Calculated properties

reaction Ru(CH2CHCHCH2)(PhEt)* → Ru(PhEt)* + CH2CHCHCH2* on Ru(10-11), PhEt: ethylbenzene by harmonic transition-state theory on optB88-vdW//rev-vdW-DF2 (remark: the same calculation in rev-vdW-DF2 missed its lab check on barriers; the barrier may be far too high, as the path may not begin at the reactant's lowest pose; the saddle is mainly another motion than the bond's breaking) => lg(k_fwd/s⁻¹) at 200 °C 8.1, lg(k_fwd/s⁻¹) at 300 °C 9.1, lg(k_fwd/s⁻¹) at 400 °C 9.8, log10 k_b (s⁻¹ per site, unit coverages) at 300 °C 7.7, common logarithm of the reaction probability per molecule striking the surface from the gas at 300 °C 0.0
elementary step cyclo[C(CHC)CHCHCHCH]* + O* -> cyclo[C(CC)CHCHCHCH]* + OH* on the Mo(110) surface by harmonic transition-state theory on rev-vdW-DF2 (remark: this method missed its lab check on barriers) => log10 of the forward reaction rate per site in s⁻¹ at unit coverages and 200 °C -5.3, log10 of the forward reaction rate per site in s⁻¹ at unit coverages and 300 °C -2.0, log10 of the forward reaction rate per site in s⁻¹ at unit coverages and 400 °C 0.4, log10 k_b (s⁻¹ per site, unit coverages) at 300 °C 5.9